Simulation summary

interstitial C at the asymmetric 53° GB in hexagonal close-packed Ru with boundary planes (12 -10 -2 3)/(-4 -6 10 13), stability rank 10 (of 123 sites, from the most stable down) by ML interatomic potential, 0.77 solute atoms per nm² of area
functional: PBEsol + Landauer transport
remark: the same calculation in r2SCAN missed its lab check on pure metals' clean boundaries; it moved off that site as it relaxed
solute-induced increase in specific grain boundary resistance: -0.005 fΩ m²
resistance-area product: 0.783 fΩ m²
average reflection probability of electrons arriving from the (12 -10 -2 3) grain: 51.6 %
average reflection probability of electrons arriving from the (-4 -6 10 13) grain: 58.9 %
Landauer G/A: 0.7060 ×10¹⁵ S/m²

aqueous [WO2(C2H3O2)2(OH)2]²⁻, distorted octahedral, singlet, ligand bound by 2 carboxyl O; ligand, in any protonation state: acetate
functional: ωB97M-V/SMD//B3LYP-D4 with no outer waters
highest occupied MO energy: -9.881 eV
LUMO energy (may be a diffuse state): 0.954 eV
ΔE_solv (continuum model): -787.2 kJ/mol
electric dipole moment μ (centre-of-mass origin): 1.72 D

a shorted capacitor of polar (Pca21) Hf0.5Zr0.5O2 (111) between Ru(0001) electrodes, 6 cation planes thick, ordered alloy, hcp Ru strained to fit the film, abrupt single-domain model, polarization counted from cubic fluorite, with 1/2 O added and 1/2 H added for each outermost cation at its top interface, polarized away from the top interface, planes counted from the interface that the polarization points away from
functional: r²SCAN+rVV10
remark: not checked against measurements
local density of states at the Fermi energy in cation plane 1: 0.014 per eV per cation
local density of states at the Fermi energy in cation plane 2: 0.00069 per eV per cation
local density of states at the Fermi energy in cation plane 3: 5.9e-05 per eV per cation
local density of states at the Fermi energy in cation plane 4: 0.00030 per eV per cation
local density of states at the Fermi energy in cation plane 5: 0.0057 per eV per cation
local density of states at the Fermi energy in cation plane 6: 0.12 per eV per cation

amorphous Al2O3 with 7.2 OH per nm², reaction [C2H3O2]* + AlMe2(OiPr) → Me* + [C2H3O2]AlMe(OiPr)* (AlMe2(OiPr) = isopropoxodimethylaluminium) at a full inhibitor layer of acetic acid (bound by AcOH + OH* → C2H3O2* + H2O; 5.4 per nm²), less one molecule per cell,, 1.11 nm² cell, gas at 10 Pa
functional: transition-state theory on ωB97M-V//r²SCAN+rVV10
remark: not checked against measurements; an unconfirmed saddle; one patch of a glass that a learned potential made; the product can fall back, so it assumes a further step that takes 1 s; the reference layer relaxed to a lower form; the slab has a lower form; with estimated vibrations
lg(r_net / s⁻¹) per site, competing pathways excluded, T = 150 °C: -15.3
lg(r_net / s⁻¹) per site, competing pathways excluded, T = 250 °C: -13.4
lg(r_net / s⁻¹) per site, competing pathways excluded, T = 350 °C: -14.0

hydrogenated amorphous silicon carbonitride (SiCN:H) with 39% H (modelled as Si36N22C28H54), reaction Si-CH3 + H2S → Si-SH + CH4 of one molecule with one Si-CH3 bond, at one 1.86 Å bond picked as typical, with the attacked Si bonded to 2 N and 2 C, and the leaving C to 3 H and 1 Si at angles of 110°, 111° and 112° to the bond, at the transition state
functional: r²SCAN+rVV10
remark: the glass is a bond-switching model
Bader effective charge of the Si being attacked: 2.92 e
partial charge (Bader) on the leaving C: -0.50 e
Bader charge on the S atom of the molecule: -0.50 e
AIM charge on the hydrogen atom being transferred: 0.08 e

cation-anion co-doped m-HfO2 (P21/c), Ta on 3.12% of cation sites, N on 1.56% of anion sites, zero pressure, one Hf31TaO63N SQS
functional: HSE06 on r²SCAN+rVV10 geometries
remark: not checked against measurements
calculated electronic band gap (counting any defect levels): 5.13 eV

C_i at the Al3Sc(111)/TiN(111) CSL interface (Ti-terminated TiN), area per solute 0.87 nm², supercell with 1:4 surface cells, rotation angle 0°, in-plane strains in TiN of -3.4% and -3.4%
functional: DFT-PBEsol
remark: not checked against measurements; an idealized interface, with no sites tried inside the TiN
E_seg at the most stable site, relative to a bulk Al3Sc interstitial site (negative = bound): -0.71 eV

reaction Si2H6* → 2 SiH3* on Si-terminated NiSi2(111) precovered with 3.3 acac per nm², 1.54 nm² cell, acac: acetylacetonate
functional: rev-vdW-DF2
r‡(Si–Si), breaking bond: 2.69 Å
TS imaginary mode frequency with a frozen slab (absolute value): 195 cm-1
net Bader charge of the adsorbate at the transition state: -0.46 e
ZPE(TS) − ZPE(reactant state): -0.04 eV

an adatom of Sn on free-standing monolayer 2H-MoS2
functional: r²SCAN+rVV10
remark: not checked against measurements
neutral-defect formation energy with μ_Sn from α-Sn: 2.27 eV

amorphous InGaZnO4 quenched at 270 K/ps, In atom (bonded to 6 O; 3.76 Å from the defect) at interstitial H (charge -1; as H on metal; nearest metals Zn at 1.7 Å, In at 1.8 Å, Ga at 3.0 Å, Zn at 3.0 Å and Ga at 3.5 Å)
functional: DFT-r2SCAN
remark: such values missed their lab check, which had only other elements; a learned potential made the glass; usually not the lowest form at this charge
C_Q (e²qQ/h) of ¹¹⁵In: -177 MHz
quadrupolar asymmetry: 0.20

elementary step CH2NH2* + * → CH2* + NH2* on Al-terminated RuAl(100)
functional: harmonic transition-state theory on r²SCAN+rVV10//rev-vdW-DF2
remark: the same calculation in rev-vdW-DF2 missed its lab check on barriers; a stray imaginary mode, so a lower structure may lie near
log10(k1/s⁻¹), forward step, T = 200 °C: 1.6
log10(k1/s⁻¹), forward step, T = 300 °C: 4.1
log10(k1/s⁻¹), forward step, T = 400 °C: 5.9
log10 of the backward rate constant in site⁻¹ s⁻¹ at 300 °C and unit coverages: 2.8

IrAl/ZrO2/IrAl capacitor (polar Pca2_1 (001) film, (110) electrodes, short-circuited), 8 cation layers thick, CsCl-type IrAl strained to match the film, single domain with abrupt interfaces, polarization relative to cubic fluorite, layers numbered along the polarization direction
functional: r²SCAN+rVV10
remark: not checked against measurements
local density of states at the Fermi energy in cation plane 7: 0.0036 per eV per cation
local density of states at the Fermi energy in cation plane 8: 0.063 per eV per cation

transformation of Br2 plus Si(OH)3(SiH3) into SiBr(OH)3 plus SiH3Br under aqueous conditions, undissociated species, c = 1 mol/L, pure H2O as implicit solvent only
functional: PBE0-D3(BJ)/SMD//B3LYP-D4
remark: checked against only a few measurements
ΔrG(25 °C): -288.0 kJ/mol

alpha-quartz SiO2 (space group P3221), Be on Si's site, net spin 1 μB at charge +1 and 0 μB at charge 0
functional: HSE06 + one-dimensional multiphonon theory
remark: the same atoms are lower as another defect; the spin is unsure; from an extrapolated curve; such values missed their lab check badly, and real capture can be far faster
direct MPE hole capture cross section at room temperature (initial charge 0): 2.8e-15 cm²
direct MPE hole capture cross section at 150 K (initial charge 0): 3.9e-15 cm²
direct MPE hole capture cross section at 450 K (initial charge 0): 2.3e-15 cm²
Cp (300 K, direct multiphonon capture, defect charge q = 0 before capture): 1.6e-08 cm³/s
Ea(σp) near 300 K, q = 0 before capture: -0.01 eV

gaseous Mo(SiH3)F5, name: pentafluoro(silyl)molybdenum
functional: ωB97X-D3(BJ)
energy of zero-point vibrations: 1.032 eV

β-Si3N4(0001) (6.0 NH2/nm², 6.0 NH/nm²), O atom (in a molecule with no bond to the surface; bonded to C; accepting an H bond from N) of intact adsorbed HCOOH, adsorbed at an areal density of 0.67/nm²
functional: PBEsol ΔSCF on r²SCAN+rVV10 geometries
remark: not checked against measurements
O 1s core-level shift with respect to C-bound O in gaseous HCOOH: -2.63 eV